First-principles data

Crystal	Symmetry	Case	Functional	Remark	Result
Ba3Sr3SnPb2Ge3	C2	-	DFT-PBEsol	-	formation energy -0.6 eV per atom
AgInSeTe	Cc	-	TASK	-	electron effective mass 0.11 electron masses
MgPb3Sn2S6	P3m1	Cl substitutional on S (site 6 of 6), 1 of 18 replaced	DFT-HSE06	doubtful	net spin moment of the cell 0.500 μB; largest spin moment on one atom 0.018 μB
Cr3Mn3O8	C2/m	-	PBEsol+DMFT	not the ground state	largest lasting moment of a d shell in the paramagnet 4.810 μB; largest instantaneous moment of a d shell 4.829 μB